Simulation summary

According to r²SCAN, zinc replacing gallium complexed with silicon replacing indium in CuAu-I ordered In0.5Ga0.5As (In and Ga in alternate (001) planes (the real alloy is mostly random), charge 0, atom: As with 1 Si at 2.39 Å, 1 Ga at 2.52 Å, 1 Zn at 2.54 Å and 1 In at 2.65 Å, 2.4 Å from the defect) has a ground-state Bader charge of As of -0.75 e and a Bader charge difference Δq of As (defective minus pristine crystal) of -0.06 e.